DFT results

crystal & space group & theory & enthalpy of mixing ΔH_mix from the Fm-3m end members AgF and NaF [meV atom⁻¹] \\
\hline
NaAgF2 (sodium silver fluoride) & P4/mmm, #123 & PBEsol & 18.36 \\